Computed values

TiAgSn (space group P63/mmc) by DFT-PBEsol (remark: without LO-TO splitting) -> highest phonon wavenumber at q = 0 (without LO–TO splitting) 202 cm-1
V3Pb (space group Pm-3n), with the lattice vectors of V3Pt by DFT-r2SCAN (remark: without LO-TO splitting) -> highest phonon wavenumber at q = 0 (without LO–TO splitting) 307 cm-1
PtCu3 (space group Pmmm) by DFT-PBEsol (remark: without LO-TO splitting) -> highest phonon wavenumber at q = 0 (without LO–TO splitting) 242 cm-1
SrGdO4 (space group Cm) by DFT-r2SCAN (remark: doubtful: the cells may be in different spin or electronic states, so their differences needn't come from the stated change; without LO-TO splitting) -> highest phonon wavenumber at q = 0 (without LO–TO splitting) 1155 cm-1
Al2In2BiAsSb2 (space group Fmm2) by MACE-MPA-0 (machine-learned potential) (remark: without LO-TO splitting) -> highest phonon wavenumber at q = 0 (without LO–TO splitting) 289 cm-1
Mg2CdZnSe4 (space group Cm) by DFT-HSE06 (remark: without LO-TO splitting) -> highest phonon wavenumber at q = 0 (without LO–TO splitting) 303 cm-1
MnP-type tungsten monophosphide by HISS (remark: without LO-TO splitting) -> highest phonon wavenumber at q = 0 (without LO–TO splitting) 453 cm-1
YPd2Ga (space group Fm-3m) by DFT-HSE06 (remark: without LO-TO splitting) -> highest phonon wavenumber at q = 0 (without LO–TO splitting) 182 cm-1
Cd3HgTl4Cl4 (space group I-42m) by DFT-r2SCAN (remark: without LO-TO splitting) -> highest phonon wavenumber at q = 0 (without LO–TO splitting) 112 cm-1
YIn2GaN4 (space group Pm) by PET-OMAD-S (machine-learned potential) (remark: without LO-TO splitting) -> highest phonon wavenumber at q = 0 (without LO–TO splitting) 626 cm-1
ScTiCo4 (space group F-43m) by SevenNet-0 (machine-learned potential) (remark: without LO-TO splitting) -> highest phonon wavenumber at q = 0 (without LO–TO splitting) 380 cm-1
SrAgO2 (space group P4/mmm), +1.6% uniaxial strain along [001] by DFT-r2SCAN (remark: without LO-TO splitting) -> highest phonon wavenumber at q = 0 (without LO–TO splitting) 565 cm-1
TaVNi6 (space group Cmmm) by DFT-HSE06 (remark: without LO-TO splitting) -> highest phonon wavenumber at q = 0 (without LO–TO splitting) 287 cm-1
HfAu2Cu (space group P4/mmm), on the lattice of TaAu2Cu by DFT-r2SCAN (remark: without LO-TO splitting) -> highest phonon wavenumber at q = 0 (without LO–TO splitting) 196 cm-1
Ti2MoAl2 (space group C2/m) by PET-MAD-S 1.6 (machine-learned potential) (remark: without LO-TO splitting) -> highest phonon wavenumber at q = 0 (without LO–TO splitting) 360 cm-1
δ-tungsten mononitride, (10-10) in-plane biaxial strain of -1% by DFT-HSE06 (remark: without LO-TO splitting) -> highest phonon wavenumber at q = 0 (without LO–TO splitting) 518 cm-1
D019 Ti3Sn (space group P63/mmc) by DFT-r2SCAN (remark: without LO-TO splitting) -> highest phonon wavenumber at q = 0 (without LO–TO splitting) 272 cm-1
ordered Ba0.5Ca0.5As (space group P-6m2), uniaxially strained by +2% along [1-100], zero transverse strain by DFT-r2SCAN (remark: without LO-TO splitting) -> highest phonon wavenumber at q = 0 (without LO–TO splitting) 226 cm-1
ScZrZn2 (space group Fm-3m) by MACE-MPA-0 (machine-learned potential) (remark: without LO-TO splitting) -> highest phonon wavenumber at q = 0 (without LO–TO splitting) 208 cm-1
Mg4Cu3In (space group P4/mmm) by DFT-PBEsol (remark: without LO-TO splitting) -> highest phonon wavenumber at q = 0 (without LO–TO splitting) 289 cm-1
Cd4MgSe2Te3 (space group Imm2) by DFT-r2SCAN (remark: without LO-TO splitting) -> highest phonon wavenumber at q = 0 (without LO–TO splitting) 281 cm-1
KLi2SbSe3S (space group Cm) by DFT-r2SCAN (remark: without LO-TO splitting) -> highest phonon wavenumber at q = 0 (without LO–TO splitting) 367 cm-1
YPd3Ga4 (space group P4/mmm) by PET-OMat-S (machine-learned potential) (remark: without LO-TO splitting) -> highest phonon wavenumber at q = 0 (without LO–TO splitting) 202 cm-1
BaMoSe4 (space group I41/a) by DFT-r2SCAN (remark: without LO-TO splitting) -> highest phonon wavenumber at q = 0 (without LO–TO splitting) 356 cm-1